Simulation summary

Crystal, Space group, Case, Method, Compression modulus [GPa]
Pd₃Cu₂Sb, "Cmmm, no. 65", -, GGA-PBEsol, 169
Pd₂AlSn, "Pmc2₁, no. 26", 1 + 1 superlattice, GGA-PBEsol, 128
V₂IrRh, "Cmmm, no. 65", 1 + 1 superlattice, HSE, 284
Cr2Ga, I4/mmm, -, GGA-PBEsol, 211